| Formula | Symmetry | Case | Functional | Remark | Result |
|---|---|---|---|---|---|
| ordered ZnS0.5Se0.5 | P3m1 | -2.25% uniaxial strain parallel to [0001] | DFT (PBEsol) | - | energy difference ΔE with respect to the unstrained lattice 3.922 meV per atom; axial stress under uniaxial loading (tensile positive) -2.604 GPa |
| cadmium chloride (CdCl2) | R-3m | [1-100], [0001] shear strain component = +1.5% | rev-vdW-DF2 | - | energy difference ΔE with respect to the unstrained lattice 0.124 meV per atom; shear stress component 0.098 GPa |
| Ni3PdGeSi3 | Pm | (100) biaxial strain, ε = -2.25% | PET-OMat-S (machine-learned potential) | - | energy difference ΔE with respect to the unstrained lattice 7.287 meV per atom; average in-plane stress (σ_xx + σ_yy)/2 (tensile > 0) -4.081 GPa |
| beta-NiZn | Pm-3m | -1.2% uniaxial strain along [001] | DFT (PBEsol) | doubtful | energy difference ΔE with respect to the unstrained lattice 0.026 meV per atom |
| V4TiSi3 | I4/mcm | (001) biaxial strain, ε = +3% | SevenNet-0 (machine-learned potential) | - | energy difference ΔE with respect to the unstrained lattice 22.33 meV per atom; average in-plane stress (σ_xx + σ_yy)/2 (tensile > 0) 8.328 GPa |
| alpha-tantalum hemicarbide | P-3m1 | (0001) biaxial strain, ε = -1% | revPBE | - | energy difference ΔE with respect to the unstrained lattice 4.919 meV per atom; average in-plane stress (σ_xx + σ_yy)/2 (tensile > 0) -5.624 GPa |
| ordered Ge0.25Si0.75O2 | C2 | -2.4% uniaxial strain parallel to [010] | rigid-ion Morse (force field) | - | energy difference ΔE with respect to the unstrained lattice 1.025 meV per atom; axial stress under uniaxial loading (tensile positive) -0.971 GPa |
| dolomite-type SrB2SnO6 | R-3 | (0001) biaxial strain, ε = +2% | PET-MAD-S 1.6 (machine-learned potential) | - | energy difference ΔE with respect to the unstrained lattice 6.713 meV per atom; average in-plane stress (σ_xx + σ_yy)/2 (tensile > 0) 4.582 GPa |
| Sc2YLaO6 | P-3m1 | [11-20], [0001] shear strain component = +1.8% | DFT (PBEsol) | - | energy difference ΔE with respect to the unstrained lattice 1.164 meV per atom; shear stress component 1.476 GPa |
| chalcopyrite zinc germanium arsenide | I-42d | +0.5% uniaxial strain parallel to [001] | PBE+D3(BJ) | - | energy difference ΔE with respect to the unstrained lattice 0.104 meV per atom; axial stress under uniaxial loading (tensile positive) 0.349 GPa |
| ordered Si0.5Ge0.5 | Pmma | +1.2% uniaxial strain parallel to [001] | rSCAN | doubtful: it includes the strain energy of another functional's geometry | energy difference ΔE with respect to the unstrained lattice 2.800 meV per atom |
| GaV6Ge | Pm-3 | +2% (001) biaxial strain, out-of-plane dimension fixed | DFT (PBEsol) | doubtful | energy difference ΔE with respect to the unstrained lattice 12.35 meV per atom |
| AlInZr4N2 | P-6m2 | (0001) biaxial strain, ε = -2% | PET-OMAD-S (machine-learned potential) | - | energy difference ΔE with respect to the unstrained lattice 11.25 meV per atom; average in-plane stress (σ_xx + σ_yy)/2 (tensile > 0) -5.671 GPa |
| AlAgSeTe | Cc | -3.6% (001) biaxial strain, out-of-plane dimension fixed | DFT (PBE) | - | energy difference ΔE with respect to the unstrained lattice 25.82 meV per atom; average in-plane stress (σ_xx + σ_yy)/2 (tensile > 0) -4.405 GPa |
| TiZrBa2O6 | P4/mmm | (110) biaxial strain, ε = -0.5% | DFT (PBE) | - | energy difference ΔE with respect to the unstrained lattice 0.820 meV per atom; average in-plane stress (σ_xx + σ_yy)/2 (tensile > 0) -1.635 GPa |
| MoW2 | P-3m1 | (0001) biaxial strain, ε = +3% | EAM (force field) | - | energy difference ΔE with respect to the unstrained lattice 44.97 meV per atom; average in-plane stress (σ_xx + σ_yy)/2 (tensile > 0) 14.77 GPa |
| ordered Sn0.25Si0.25Ge0.5 | P3m1 | (0001) biaxial strain, ε = +1.5% | PET-OMat-S (machine-learned potential) | - | energy difference ΔE with respect to the unstrained lattice 4.568 meV per atom; average in-plane stress (σ_xx + σ_yy)/2 (tensile > 0) 1.844 GPa |
| double perovskite strontium copper tellurate | - | (001) biaxial strain, ε = +1.6% | MACE-MPA-0 (machine-learned potential) | - | energy difference ΔE with respect to the unstrained lattice 2.028 meV per atom; average in-plane stress (σ_xx + σ_yy)/2 (tensile > 0) 1.292 GPa |
| In6Se5S | - | 2D sheet, in-plane ε_xx = ε_yy = +2% | PET-MAD-S 1.6 (machine-learned potential) | - | energy difference ΔE with respect to the unstrained lattice 5.885 meV per atom; avg. in-plane σ_2D (tension > 0) 1.294 N/m |
| Co3Fe | P4/mmm | +2% (001) biaxial strain, out-of-plane dimension fixed | MEAM (force field) | - | energy difference ΔE with respect to the unstrained lattice 11.11 meV per atom; average in-plane stress (σ_xx + σ_yy)/2 (tensile > 0) 7.453 GPa |
| InAlPAs | R3m | +1% biaxial strain in the (10-10) plane | PET-MAD-S 1.6 (machine-learned potential) | - | energy difference ΔE with respect to the unstrained lattice 1.831 meV per atom; average in-plane stress (σ_xx + σ_yy)/2 (tensile > 0) 1.215 GPa |
| beta-silicon nitride | P63/m | (0001) biaxial strain, ε = -0.5% | PBEsol+D3(BJ) | - | energy difference ΔE with respect to the unstrained lattice 0.900 meV per atom; average in-plane stress (σ_xx + σ_yy)/2 (tensile > 0) -2.785 GPa |
| ordered Sc0.5Al0.5N | P4/mmm | +2% uniaxial strain parallel to [100] | rSCAN | - | energy difference ΔE with respect to the unstrained lattice 5.368 meV per atom; axial stress under uniaxial loading (tensile positive) 8.579 GPa |
| TiHf2GeSi4 | Pm | -1.2% uniaxial strain parallel to [010] | PET-OMat-S (machine-learned potential) | - | energy difference ΔE with respect to the unstrained lattice 1.062 meV per atom; axial stress under uniaxial loading (tensile positive) -1.634 GPa |